Calculated properties

* La-Ti-Hf-O glass (cation ratio La:Ti:Hf = 72:18:10): r²SCAN (remark: a learned potential made the glass) total dielectric constant (electronic + ionic) 22.8